DFT results

- MgCdZn2Te4 in No. 6: DFT-PBEsol density 5.242 g/cm³, mean distance to the nearest neighbour 2.672 Å, lattice constant a 7.231 Å, lattice constant b 4.407 Å, lattice constant c 7.733 Å, β of the conventional cell 90.06 °
- orthorhombic silicon disulfide, +1.6% biaxial strain in the (001) plane: PBE+D3(BJ) static dielectric constant 5.3
- HfO2 in I4/m: WC calculated band gap 4.05 eV; vs lab value: HfO2 (phase not stated): band gap 5.68 eV (approximate value)
- Hf2TiMoSi4 in No. 6, -1% biaxial strain in the (001) plane: DFT (r2SCAN) density of states within about 0.2 eV of the Fermi level 0.450 states/eV per atom, energy relative to the unstrained cell 2.990 meV/atom, mean in-plane stress, positive in tension -2.974 GPa